With r²SCAN+rVV10, we obtain for HgTl2S in R3m a reflectance at 450 nm of 48 %, a reflectance at 550 nm of 45 %, a reflectance at 633 nm of 45 % and a reflectance at 650 nm of 45 %.
With DFT-r2SCAN, we obtain for monoclinic Pd2Ag2Ga7 in C2/m a reflectance at 450 nm of 69 %, a reflectance at 550 nm of 70 %, a reflectance at 633 nm of 70 % and a reflectance at 650 nm of 71 %.
Calculations on Pd4AuIn3 in P4/mmm with DFT-r2SCAN yield a reflectance at 450 nm of 40 %, a reflectance at 550 nm of 44 %, a reflectance at 633 nm of 64 % and a reflectance at 650 nm of 67 %.
With DFT-r2SCAN, we obtain for monoclinic Ca2Cu3Si in Cm a reflectance at 450 nm of 55 %, a reflectance at 550 nm of 57 %, a reflectance at 633 nm of 58 % and a reflectance at 650 nm of 58 %.
With DFT-r2SCAN, we obtain for tetragonal ScPd4CuGa2 in P4/mmm a reflectance at 450 nm of 48 %, a reflectance at 550 nm of 47 %, a reflectance at 633 nm of 44 % and a reflectance at 650 nm of 44 %.
Calculations on hexagonal IrPtZn4Ge2 in P-6m2 with DFT-r2SCAN yield a reflectance at 450 nm of 51 %, a reflectance at 550 nm of 50 %, a reflectance at 633 nm of 51 % and a reflectance at 650 nm of 50 %.
With DFT-r2SCAN, we obtain for rhombohedral Y4PdZn2Al in R-3m a reflectance at 450 nm of 48 %, a reflectance at 550 nm of 47 %, a reflectance at 633 nm of 49 % and a reflectance at 650 nm of 49 %.
With DFT-r2SCAN, we obtain for cubic Er3Ni6Al2 in Im-3m a reflectance at 450 nm of 53 %, a reflectance at 550 nm of 66 %, a reflectance at 633 nm of 68 % and a reflectance at 650 nm of 66 %.
With DFT-r2SCAN, we obtain for Ti4Ru3Rh in Pmmm a reflectance at 450 nm of 61 %, a reflectance at 550 nm of 55 %, a reflectance at 633 nm of 55 % and a reflectance at 650 nm of 55 %.
Calculations on hexagonal Fe3C in P6322 with DFT-r2SCAN yield a reflectance at 450 nm of 53 %, a reflectance at 550 nm of 53 %, a reflectance at 633 nm of 54 % and a reflectance at 650 nm of 53 %.
With DFT-r2SCAN, we obtain for Fe5Al3 in Im-3m a reflectance at 450 nm of 44 %, a reflectance at 550 nm of 47 %, a reflectance at 633 nm of 51 % and a reflectance at 650 nm of 53 %.
Calculations on SrCaPtAg in F-43m with DFT-r2SCAN yield a reflectance at 450 nm of 45 %, a reflectance at 550 nm of 57 %, a reflectance at 633 nm of 60 % and a reflectance at 650 nm of 60 %.
With DFT-r2SCAN, we obtain for tetragonal LaNiSb2 in I4/mmm a reflectance at 450 nm of 42 %, a reflectance at 550 nm of 50 %, a reflectance at 633 nm of 46 % and a reflectance at 650 nm of 46 %.
Calculations on Ta2Pd9Cu in P4/mmm with DFT-r2SCAN yield a reflectance at 450 nm of 61 %, a reflectance at 550 nm of 62 %, a reflectance at 633 nm of 62 % and a reflectance at 650 nm of 62 %.
Calculations on orthorhombic LaAu5Ga3 in Cmcm with DFT-r2SCAN yield a reflectance at 450 nm of 55 %, a reflectance at 550 nm of 58 %, a reflectance at 633 nm of 63 % and a reflectance at 650 nm of 64 %.
With DFT-r2SCAN, we obtain for Ti5WC5 in C2/m a reflectance at 450 nm of 43 %, a reflectance at 550 nm of 46 %, a reflectance at 633 nm of 53 % and a reflectance at 650 nm of 53 %.
With DFT-r2SCAN, we obtain for Mg14AlSb in Amm2 a reflectance at 450 nm of 87 %, a reflectance at 550 nm of 86 %, a reflectance at 633 nm of 86 % and a reflectance at 650 nm of 86 %.
Calculations on monoclinic Ti2IrTe6 in C2/m with r²SCAN+rVV10 yield a reflectance at 450 nm of 40 %, a reflectance at 550 nm of 38 %, a reflectance at 633 nm of 43 % and a reflectance at 650 nm of 43 %.
Calculations on tetragonal RbAu3Tl4 in P4/mmm with DFT-r2SCAN yield a reflectance at 450 nm of 55 %, a reflectance at 550 nm of 49 %, a reflectance at 633 nm of 54 % and a reflectance at 650 nm of 53 %.
Calculations on Sr2IrZn6 in P-3m1 with DFT-r2SCAN yield a reflectance at 450 nm of 59 %, a reflectance at 550 nm of 61 %, a reflectance at 633 nm of 60 % and a reflectance at 650 nm of 61 %.
With DFT-r2SCAN, we obtain for Y2Al3Sn in Pmm2 a reflectance at 450 nm of 49 %, a reflectance at 550 nm of 54 %, a reflectance at 633 nm of 59 % and a reflectance at 650 nm of 59 %.
With DFT-r2SCAN, we obtain for rhombohedral FeIr2Al4 in R-3m a reflectance at 450 nm of 43 %, a reflectance at 550 nm of 55 %, a reflectance at 633 nm of 62 % and a reflectance at 650 nm of 62 %.
With DFT-r2SCAN, we obtain for tetragonal VGe2 in I4/mmm a reflectance at 450 nm of 53 %, a reflectance at 550 nm of 56 %, a reflectance at 633 nm of 51 % and a reflectance at 650 nm of 50 %.
Calculations on Sc6SbSe2S3 in C2/m with DFT-r2SCAN yield a reflectance at 450 nm of 27 %, a reflectance at 550 nm of 33 %, a reflectance at 633 nm of 43 % and a reflectance at 650 nm of 44 %.